Calculated properties

r2SCAN meta-GGA predicts that Be3B2C in Pnma has an average volume per atom of 7.5 Å³ per atom.
r2SCAN meta-GGA gives rhombohedral Sr<sub>5</sub>VSb<sub>4</sub> in R3 an enthalpy of formation of -1.08 eV atom⁻¹.